Calculated properties

Within PBEsol+DMFT, MnFeGe [P-62m, hexagonal] is found to have a largest paramagnetic-state d-shell local moment at long times of 2.951 μ_B and a maximum instantaneous local moment of a d shell of 3.234 μ_B.

Within PBEsol+DMFT, a 2D sheet of VSn4Se10 [C2/m, monoclinic] (2 layers) (remark: doubtful: the cells may differ in a second way, such as a distortion that only some of them made, so their differences needn't come from the stated change) is found to have a largest paramagnetic-state d-shell local moment at long times of 0.925 μ_B and a quasi-particle mass in units of the bare band mass of 1.621.

Mn substituting for Fe in Sc2FeC2 [C2/m] (1 in 6) was studied in PBEsol+DMFT, where its largest paramagnetic-state d-shell local moment at long times equals 0.572 μ_B and its maximum instantaneous local moment of a d shell equals 1.875 μ_B.

Ga substituting for Co in TaCo2Al [Fm-3m] (1 in 16) was studied in PBEsol+DMFT, where its largest paramagnetic-state d-shell local moment at long times equals 0.562 μ_B and its maximum instantaneous local moment of a d shell equals 1.471 μ_B.

Within PBEsol+DMFT, perovskite CaMoO3 is found to have a largest paramagnetic-state d-shell local moment at long times of 0.820 μ_B and a maximum instantaneous local moment of a d shell of 1.858 μ_B.

Within PBEsol+DMFT, TaMoWAl [I4/mmm, tetragonal] is found to have a largest paramagnetic-state d-shell local moment at long times of 0.193 μ_B, a maximum instantaneous local moment of a d shell of 1.774 μ_B and a quasi-particle mass in units of the bare band mass of 1.070.

Within PBEsol+DMFT, CaFeRuSiP [Imm2, orthorhombic] is found to have a largest paramagnetic-state d-shell local moment at long times of 0.441 μ_B, a maximum instantaneous local moment of a d shell of 1.736 μ_B and a quasi-particle mass in units of the bare band mass of 1.394.

The (110) surface of NbW3 [Fm-3m, cubic] (6.7 Å film) was studied in PBEsol+DMFT, where its largest paramagnetic-state d-shell local moment at long times equals 0.154 μ_B, its maximum instantaneous local moment of a d shell equals 1.738 μ_B and its quasi-particle mass in units of the bare band mass equals 1.033.